First-principles data

[r2SCAN+SOC] rhombohedral Ag1 In1 S2 in R3̄m, rhombohedral (remark: The undoped crystal's own electrons and holes change the coefficient by 10 μV/K or more up to 10¹⁹ per cm³ at 600 K and up to 10²⁰ at 900 K, and the second set's often at heavier doping and lower temperature too. Those values, of which some even have their sign reversed, hang on the gap, and on giving electrons and holes the same relaxation time. r2SCAN usually makes a gap too narrow. HSE06 gives these bands a gap of 0.90 eV): undoped Seebeck coefficient α at 300 K (scattering rate ∝ DOS) = -630 uV/K, undoped Seebeck coefficient α at 600 K (scattering rate ∝ DOS) = -342 uV/K, undoped Seebeck coefficient α at 900 K (scattering rate ∝ DOS) = -249 uV/K
[r²SCAN] orthorhombic Ge2 Zn2 Zr1 in Cmcm, orthorhombic: phonon energy ħω below which 50% of the resistivity ρ(77 K) arises = 14 meV
[r2SCAN+U] tetragonal Mo2 Nd2 O7 in I4₁/a, tetragonal: maximum phonon frequency = 708 1/cm, centroid of the phonon DOS = 330 1/cm, Debye temperature from the first moment of the phonon density of states = 633 K, maximum phonon gap width Δω_max = 59 1/cm, energy of zero-point lattice vibrations = 61.3 meV atom⁻¹, specific isochoric heat capacity c_v at T = 298 K = 0.366 J/(g K)
[r²SCAN] tetragonal Ge1 Si1 Sn2 in I4̄2d, tetragonal (remark: without LO-TO splitting): highest optical phonon frequency at Γ = 343 1/cm
[r²SCAN] orthorhombic B2 C2 Mg1 in Pnnm, orthorhombic: wavenumber of the most intense Raman band = 408 1/cm, area percentage of the strongest Raman peak = 37, Raman efficiency of the strongest peak = 4500 ×10⁻⁹ per cm per sr, Raman scattering efficiency integrated over the whole spectrum = 12000 ×10⁻⁹ per cm per sr, average ion-clamped dielectric constant = 7.71
[HSE] monoclinic Bi1 O4 Te1 in Cc, monoclinic: ε_inf = 4.99, refractive index = 2.23, n_max − n_min = 0.141, reflectance R (hν < E_g) = 0.146, electronic contribution to the polarizability = 11.5 Å³ per formula unit
[r²SCAN] cubic Cu3 La3 Sb4 in I4̄3d, cubic, La 3d core level, reference: fcc lanthanum, in space group 225: shift in binding energy = 0.42 eV, initial-state BE shift = -0.35 eV, core-level shift due to final-state effects = 0.77 eV
[r2SCAN+SOC] orthorhombic P4 Sr3 in Fdd2, orthorhombic (remark: The undoped crystal's own electrons and holes change the coefficient by 10 μV/K or more up to 10¹⁸ per cm³ at 900 K, and the second set's often at heavier doping and lower temperature too. Those values hang on the gap, and on giving electrons and holes the same relaxation time. r2SCAN usually makes a gap too narrow. HSE06 gives these bands a gap of 1.49 eV): undoped a-axis Seebeck coefficient at 600 K = -443 uV/K, undoped a-axis Seebeck coefficient at 900 K = -214 uV/K, Seebeck coefficient S_b of the undoped material at 600 K = -576 uV/K, Seebeck coefficient S_b of the undoped material at 900 K = -475 uV/K, thermoelectric power of the undoped crystal parallel to the c axis at 600 K = -314 uV/K, thermoelectric power of the undoped crystal parallel to the c axis at 900 K = -353 uV/K
[HSE06+SOC] tetragonal Ba1 Ge1 Mg1 in P4/nmm, tetragonal, conduction electrons: maximum power factor per unit relaxation time (PF/τ) at 300 K = 1.2 ×10¹⁰ W/(m K² s), maximum power factor per unit relaxation time (PF/τ) at 600 K = 5.5 ×10¹⁰ W/(m K² s), maximum power factor per unit relaxation time (PF/τ) at 900 K = 12 ×10¹⁰ W/(m K² s)
[r2SCAN+U] monoclinic Co1 Cu2 O5 Si1 in C2/m, monoclinic, at T = 300 K: lattice thermal conductivity κ_L of an individual 100 nm crystallite along the a axis = 2.5 W/(m K), phonon thermal conductivity in the b direction inside one 100 nm grain = 2.1 W/(m K), intragrain lattice thermal conductivity along c for a grain size of 100 nm = 3.6 W/(m K)
[r²SCAN] orthorhombic Ge1 Ni1 Zr1 in Pnma, orthorhombic: pressure coefficient of the highest-frequency mode = 3.2 cm-1/GPa, Gruneisen parameter of the highest phonon mode = 1.86, minimum phonon Gruneisen parameter with a low-frequency cutoff of 50 cm-1 = 1.1, B = 162 GPa
[r2SCAN+rVV10] tetragonal Al1 In1 Sr1 Te4 in P4/nbm, tetragonal: rms atomic displacement of strontium per Cartesian direction at 298 K = 0.135 Å, rms atomic displacement of indium per Cartesian direction at 298 K = 0.123 Å, rms atomic displacement of aluminum per Cartesian direction at 298 K = 0.117 Å, rms atomic displacement of tellurium per Cartesian direction at 298 K = 0.118 Å
[r2SCAN+SOC] rhombohedral Mo1 O6 Te1 in R3̄, rhombohedral, conduction electrons: thermoelectric power (TEP) at 600 K with doping of 1e+18 per cubic centimetre = -649 uV/K, thermoelectric power (TEP) at 600 K with doping of 1e+19 per cubic centimetre = -451 uV/K, thermoelectric power (TEP) at 600 K with doping of 1e+20 per cubic centimetre = -258 uV/K, thermoelectric power (TEP) at 600 K with doping of 1e+21 per cubic centimetre = -101 uV/K
[r²SCAN] tetragonal F5 K1 Na1 Nb1 O1 in P4/nmm, tetragonal: highest polar longitudinal optical phonon frequency = 1012 1/cm
[r²SCAN] orthorhombic Al4 Co1 La1 in Pmma, orthorhombic: mean linear CTE at 300 K = 10.6 ppm/K, mean coefficient of linear thermal expansion from 300 to 1000 K = 11.4 ppm/K, fully quasi-harmonic thermal expansion coefficient at 300 K = 11.1 ppm/K, electronic contribution to the thermal expansion coefficient = 0.1 ppm/K, mean Gruneisen coefficient γ(300 K) = 1.34, thermal pressure coefficient at 300 K = 2.7 MPa/K
[HSE] SrYCuS3 in Cmcm: ε_inf = 5.59, refractive index = 2.37, n_max − n_min = 0.150, reflectance R (hν < E_g) = 0.165, electronic contribution to the polarizability = 18.9 Å³ per formula unit